{"compound": "MgScIrPt", "space_group": "F-43m", "method": "PBEsol", "formation energy [eV per atom]": -0.85}
{"compound": "Ta4Mo3", "space_group": "P6/mmm", "method": "LDA", "formation energy [eV per atom]": 0.01}